Simulation summary

[DD-r2SCAN] gallium arsenide (GaAs), C_As–Te_As center, in its lowest form at each charge: algebraically smallest eigenvalue of P_ij, the elastic dipole tensor, in the 0 charge state (positive if the crystal expands) = -7.3 eV, second-largest principal component of the elastic dipole tensor for charge state 0 (positive if the defect expands the lattice) = -7.3 eV, maximum eigenvalue of the elastic dipole tensor P_ij for q = 0 (positive = expansive) = -5.9 eV
[DFT (PBEsol)] α-cristobalite SiO₂(101) slab bearing 4.9 single silanols (≡Si-OH) per square nanometer of surface, band of the bend of CH bonded to two C and O (mixed with the umbrella of CH3 bonded to C; 3 modes per cell) at the reacting site after the step O-SiMe3* + [AlMe2(OiPr)]2 → O-Al2Me3(OiPr)2* + SiMe4 (earlier: SiMe3(NMe2) binds at O-H and loses NMe2 as HNMe2), 1.6 nm² cell (remark: not checked against measurements; the product may have lower forms; rough, from few k-points): in-plane infrared intensity I_x + I_y per cell = 6.7 km/mol
[DFT (r2SCAN)] Ti on the Al site at the coincidence interface between RuAl(110) and N-terminated TiN(111), substituting on the most compressed Al site, one solute atom per 1.64 nm², matched at 13:21 surface cells, rotated by 11.3°, TiN strained by 1.7% and -1.2% (remark: not checked against measurements; an idealized interface, with no sites tried inside the TiN): solute segregation energy, referenced to a substitutional site in bulk RuAl (negative values favour segregation) = -0.76 eV
[hybrid DFT (HSE06)] Mg on Ga's site near the interface of amorphous Al2O3 on β-Ga2O3(-201), 2.2 Å into the β-Ga2O3 from interface 1 (remark: one site in one model; shallow levels aren't counted): stable charge state at E_F = VBM of β-Ga₂O₃ = 0.00 e, stable defect charge with Fermi energy at the conduction band bottom of β-Ga₂O₃ = -1 e